the protonolysis reaction MoH(O)2I(g) + H2(g) → MoH2(O)2(g) + HI(g) was studied in ωB97X-D3(BJ), where its Mo-H bond length in the first product (bond formed by the reaction) equals 1.72 Å, its MBO(Mo–H) for the new bond in the first product equals 0.94, its first product's Hirshfeld charge on molybdenum equals 0.86 e, its distance between the newly bonded H and I atoms in the second product equals 1.61 Å and its Mayer bond order of the new H-I bond in the second product equals 0.99. the gas-phase abstraction MoH2(EtCp)2 + NH2 → MoH(EtCp)2 + NH3 was studied in ωB97X-D3(BJ), where its d(Mo-H) for the reacting bond of reactant 1 equals 1.67 Å, its Mayer bond order (MBO) of the reactive Mo–H bond in the first reactant equals 0.84 and its Mo partial charge in the first reactant (Hirshfeld scheme) equals 0.35 e.